Calculations on Co3Al (P-3m1) (-3% uniaxial strain along [11-20], other dimensions held) with DFT-PBE yield a density of states N(E) averaged over approximately EF ± 0.4 eV of 0.980 states/eV per atom, a max. atomic spin moment ms of 1.702 μ_B, an E_strain of 10.25 meV per atom and a σ (uniaxial, tension positive) of -10.07 GPa.
With DFT-PBEsol, we obtain for monoclinic AlGaSb2 (Cm) a shortest Ga–X distance (X any atom) of 2.643 Å.
Calculations on trigonal Ge3C (P3m1) (ε_biax = +1.2% in the (10-10) plane) with GFN1-xTB (tight binding) yield a density of states N(E) averaged over approximately EF ± 0.2 eV of 0.085 states/eV per atom, an E_strain of 2.830 meV per atom and an average in-plane normal stress (+ tensile, − compressive) of 1.936 GPa.
With DFT-PBEsol, we obtain for MgZnF4 (Cmmm) (-2.25% biaxial strain in the (001) plane) a calculated energy band gap of 4.93 eV.
Calculations on tetragonal Sn3CuO4 (P4mm) with rev-vdW-DF2 yield an enthalpy of formation of -1.21 eV atom⁻¹.
Calculations on tetragonal Pt2Co3Mn3 (P4mm) (ε_biax = -2% in the (001) plane) with DFT-PBE (remark: not the ground state; doubtful) yield a density of states N(E) averaged over approximately EF ± 0.2 eV of 0.887 states/eV per atom and an E_strain of 7.357 meV per atom.
With SevenNet-0 (machine-learned potential), we obtain for orthorhombic CuSeO4 (Cmcm) (-1.5% [100] uniaxial strain) an E_strain of 0.895 meV per atom and a σ (uniaxial, tension positive) of -1.522 GPa.
Calculations on rhombohedral AlBi3O6 (R3) ((0001) in-plane biaxial strain of +3%, no out-of-plane cell relaxation) with DFT-PBE yield an E_strain of 16.89 meV per atom and an average in-plane normal stress (+ tensile, − compressive) of 5.911 GPa.